Compound, Symmetry, Case, Method, Remark, Substitution energy [eV]
trigonal Ga5InS6, "P3m1, #156", "lead substituting for indium (Pb_In), site fraction 1/4", rVV10, -, 1.59
rhombohedral Cr4V3, "R-3, #148", "titanium substituting for chromium (Ti_Cr) (next to 8 Cr), site fraction 1/16", DFT-PBEsol, -, 0.44
Ca2In3, Fdd2, "Mg substituting for In (site 1 of 2), 1 in 18", PET-MAD-S 1.6 (machine-learned potential), -, 0.54
Sc9In3N2, P-3m1, "Bi substituting for In (site 2 of 2), 1 in 6", DFT-r2SCAN, -, 0.32
rhombohedral AlV3Zr2, "R-3m, #166", "tin substituting for aluminum (Sn_Al), site fraction 1/4", DFT-HSE06, -, -0.26
monoclinic Sn2Ag5Au5, "C2/m, #12", "palladium substituting for gold (Pd_Au) (next to 7 Ag, 3 Au and 2 Sn), site fraction 1/15", DFT-HSE06, doubtful, -0.60
TlSe-type InGaTe2, I4/mcm, "Sn substituting for In, 1 in 8", DFT-HSE06, doubtful: it includes the strain energy of another functional's geometry, 0.93
monoclinic NbOI3, "C2, #5", "zirconium substituting for niobium (Zr_Nb), site fraction 1/6", SCAN+rVV10, doubtful: it includes the strain energy of another functional's geometry, -1.33
rhombohedral Nb3CN2, "R32, #155", "hafnium substituting for niobium (Hf_Nb) (site 1 of 2), site fraction 1/24", DFT-HSE06, -, -0.61
hexagonal Co3N, -, "aluminum substituting for cobalt (Al_Co), site fraction 1/18", DFT-PBEsol, -, -0.92
orthorhombic Zn3Se2Te, "C222, #21", "indium substituting for zinc (In_Zn) (next to 3 Se and 1 Te), site fraction 1/12", PET-OMat-S (machine-learned potential), -, 1.02
AgAl, Fmm2, "Pb substituting for Ag (site 2 of 4), 1 in 12", DFT (LDA), doubtful: it includes the strain energy of another functional's geometry, 1.35
BaSb3, C2/m, "Ge substituting for Sb (3-fold site), 1 in 24", DFT-PBEsol, -, 0.25
Fe4Al3B2, P4/mmm, "Co substituting for Fe (14-fold site), 1 in 16", SevenNet-0 (machine-learned potential), -, -0.16
Zr3Ir2NiZnAl2, Cm, "Ti substituting for Zr (site 1 of 2), 1 in 9", DFT-PBEsol, -, 0.41
triclinic SnGe5SeTe5, "P1, #1", "antimony substituting for tin (Sb_Sn), site fraction 1/4", optB88-vdW, doubtful: it includes the strain energy of another functional's geometry, 1.17
trigonal Hg5CdS2Te4, "P3m1, #156", "selenium substituting for tellurium (Se_Te) (site 3 of 4), site fraction 1/12", vdW-DF2, -, -0.21
tetragonal RhNbCa, "P4/nmm, #129", "barium substituting for calcium (Ba_Ca), site fraction 1/8", SOGGA, -, 0.70
tetragonal ZrSc2Mg, "P4/mmm, #123", "titanium substituting for zirconium (Ti_Zr), site fraction 1/8", OFR2, doubtful: it includes the strain energy of another functional's geometry, 0.31
tetragonal TaCa6O8, "I4/mmm, #139", "phosphorus substituting for oxygen (P_O) (6-fold site), site fraction 1/16", SevenNet-0 (machine-learned potential), -, 4.61
monoclinic Co3Ca2O8, "C2/m, #12", "fluorine substituting for oxygen (F_O) (site 1 of 3), site fraction 1/16", r²SCAN+rVV10, doubtful: it includes the strain energy of another functional's geometry, -1.29
monoclinic AlGa2As3, "C2, #5", "silicon substituting for arsenic (Si_As) (site 2 of 3), site fraction 1/24", WC, doubtful: it includes the strain energy of another functional's geometry, 1.48
triclinic SiSSe, "P-1, #2", "arsenic substituting for sulfur (As_S), site fraction 1/12", rVV10, -, 2.02
cubic V7Ge, "Pm-3, #200", "aluminum substituting for germanium (Al_Ge), site fraction 1/4", DFT-PBEsol, -, 1.02
L10 AuCu, P4/mmm, "Mn substituting for Cu, 1 in 16", PET-OMat-S (machine-learned potential), -, 0.04
tetragonal Hf3Si2, "P4/mbm, #127", "gallium substituting for hafnium (Ga_Hf) (4-fold site), site fraction 1/18", AM05, doubtful: it includes the strain energy of another functional's geometry, 1.27
rhombohedral PtTe, "R-3m, #166", "arsenic substituting for tellurium (As_Te), site fraction 1/14", optB88-vdW, doubtful: it includes the strain energy of another functional's geometry, 0.31
tetragonal Ti3Ge, "I4/mmm, #139", "tin substituting for germanium (Sn_Ge), site fraction 1/9", DFT-r2SCAN, -, 0.58
Cu3Sn2Bi, P63/mmc, "Ge substituting for Sn, 1 in 12", DFT-r2SCAN, -, 0.42
tetragonal Ga2Te3, "I4_1md, #109", "titanium substituting for gallium (Ti_Ga), site fraction 1/12", DFT-HSE06, doubtful: it includes the strain energy of another functional's geometry, -0.43
CaAlSi, I41md, "Sb substituting for Si, 1 in 10", SevenNet-0 (machine-learned potential), -, -0.09
MgPt5As, P4/mmm, "Sb substituting for As, 1 in 4", DFT-r2SCAN, -, 0.27